## regular As-As bond with added NH near the interface of Al2O3 on As-terminated In0.5Ga0.5As(001), 1.2 Å below the upper Al2O3/As-terminated In0.5Ga0.5As(001) interface (interface 1), in the In0.5Ga0.5As
TASK results
remark: one site in one model; one charge is only metastable; a lower structure may be missing; includes a wider rearrangement of the stack; the same calculation in HSE06 missed its lab check
thermodynamic charge transition level ε(+1/0) referenced to the In0.5Ga0.5As valence band maximum: -0.02 eV